Simulation summary

When a surface Zr atom (bonded to 6 O, and to O of the adsorbate; 1.2 Å below the adsorbate-free surface's top heavy atom) beside the adsorbed product of the step (O)2Zr(NEtMe)2* + H2O → (O)2Zr(NEtMe)(OH)* + HNEtMe (earlier: Zr(NEtMe)4 binds at O-H and loses NEtMe as HNEtMe, then the grafted group loses NEtMe as HNEtMe to another O-H) on hydroxylated monoclinic ZrO₂ (1̄11) facet with 4.5 μ-OH groups per nm² (at a coverage of 0.75/nm²) is calculated with r2SCAN ΔSCF on r2SCAN+rVV10 geometries (remark: its lab check passed, but had no case like this; its calibration, in a metal, may not carry over; the product may have lower forms; less sure for a transition metal in a compound), the BE(Zr 3d5/2) relative to E_vac of the surface prior to adsorption (single-line experimental calibration) is 186.40 eV.